crystal	system	method	remark	result
amorphous In-Ga-Zn oxide (In:Ga:Zn = 1:2:1)	Zn atom (neighbours O at 1.83, 1.86 and 1.90 Å; nearest metal Ga at 3.10 Å; 2.39 Å from the defect) at an O vacancy (charge +2; the missing O was bonded to 1 In, 1 Ga and 1 Zn; nearest metals Zn at 2.4 Å, Ga at 2.8 Å, In at 2.9 Å, Ga at 3.1 Å and Ga at 3.2 Å)	HSE06 on r2SCAN geometries	such values missed their lab check; a learned potential made the glass	quadrupole coupling C_Q of ⁶⁷Zn 59.7 MHz; field-gradient asymmetry η 0.30
amorphous In-Ga-Zn-O (In:Ga:Zn = 2:1:3)	Zn atom (bonded to 4 O; to 5 O without the defect; 2.34 Å from the defect) at an O vacancy holding one H (charge +1; as H on metal; the missing O was bonded to 3 In and 1 Zn; nearest metals In at 2.0 Å, Zn at 2.3 Å, In at 2.4 Å, In at 2.5 Å and Zn at 2.8 Å)	LAK on r2SCAN geometries	such values missed their lab check; a learned potential made the glass	quadrupole coupling C_Q of ⁶⁷Zn -20.6 MHz
amorphous In-Ga-Zn-O (In:Ga:Zn = 4:1:1)	Zn atom (bonded to 5 O; 2.55 Å from the defect) at interstitial H (charge +1; as a hydroxyl; nearest metals In at 2.5 Å, Zn at 2.5 Å, In at 2.6 Å, In at 2.8 Å and In at 3.0 Å)	HSE06 on r2SCAN geometries	such values missed their lab check; a learned potential made the glass; the sign means little, as η is near 1	quadrupole coupling C_Q of ⁶⁷Zn 16.8 MHz
amorphous In-Ga-Zn oxide (In:Ga:Zn = 1:3:6)	Zn atom (bonded to 4 O; 2.11 Å from the defect) at an O vacancy (charge +2; the missing O was bonded to 4 Zn; nearest metals Zn at 2.1 Å, Zn at 2.6 Å, Zn at 2.8 Å, Zn at 2.9 Å and Ga at 3.5 Å)	HSE06 on r2SCAN geometries	such values missed their lab check; a learned potential made the glass	quadrupole coupling C_Q of ⁶⁷Zn 30.3 MHz
amorphous In-Ga-Zn-O (In:Ga:Zn = 2:1:1)	Zn atom (bonded to 4 O; 2.26 Å from the defect) at interstitial H (charge -1; as a hydroxyl; nearest metals Ga at 2.2 Å, Zn at 2.3 Å, In at 2.4 Å, In at 3.0 Å and In at 3.0 Å)	r2SCAN	such values missed their lab check; a learned potential made the glass; it may ionize in a larger cell; metals trap two of the electrons, and in HSE06 such forms are almost never as stable as charge +1	quadrupole coupling C_Q of ⁶⁷Zn 17.2 MHz; field-gradient asymmetry η 0.57
amorphous In-Zn oxide (In:Zn = 1:2)	Zn atom (neighbours O at 1.88, 1.96 and 2.02 Å; H at 1.68 Å; nearest metal Zn at 2.72 Å; 1.68 Å from the defect) at an O vacancy holding two H (charge +2; as one H on metal and a hydroxyl; the missing O was bonded to 1 In and 3 Zn; nearest metals Zn at 1.7 Å, In at 1.9 Å, Zn at 2.2 Å, Zn at 2.7 Å and In at 3.3 Å)	LAK on r2SCAN geometries	such values missed their lab check; a learned potential made the glass	quadrupole coupling C_Q of ⁶⁷Zn -23.4 MHz; field-gradient asymmetry η 0.45
amorphous oxide of Ga and Zn in the atomic ratio 2:1	Zn atom (bonded to 4 O at 1.94 to 2.00 Å), defect-free, quenched sample 6	LAK on r2SCAN geometries	such values missed their lab check; a learned potential made the glass	quadrupole coupling C_Q of ⁶⁷Zn 20.0 MHz
amorphous oxide of Ga and Zn in the atomic ratio 1:2	Zn atom (bonded to 4 O; to 5 O without the defect; 3.69 Å from the defect) at an O vacancy with one H 2.1 Å away (charge +1; as H on metal; the missing O was bonded to 3 Ga; the metals nearest to the vacant site are Ga at 1.9 Å, Ga at 2.2 Å, Ga at 2.4 Å, Zn at 2.6 Å and Zn at 2.7 Å)	LAK on r2SCAN geometries	such values missed their lab check; a learned potential made the glass	quadrupole coupling C_Q of ⁶⁷Zn 16.9 MHz